Within WC, RhPd8 (I4/mmm) is found to have a density of states within about 0.2 eV of the Fermi level of 2.223 states/eV per atom.
Sb4SeTe5 (Imm2) was studied in PBEsol, where its formation energy equals -0.01 eV per atom.